Calculated properties

[r2SCAN on HSE06 geometries] wurtzite gallium nitride, F-In pair (F_{N}–In_{Ga}), charge +1, spin 1/2, about Cs symmetry, nucleus: Ga with 4 N at 1.93 to 1.95 Å, 3.26 Å from the atom with the most spin, mean of 2 alike (remark: this charge is never the stable one; the isotropic part lacks core polarization; in a test radical the isotropic part was over 25% off the all-electron value): isotropic ⁶⁹Ga hyperfine coupling a = 35.8 MHz, axial ⁶⁹Ga hyperfine coupling b (A∥ = a + 2b) = 2.23 MHz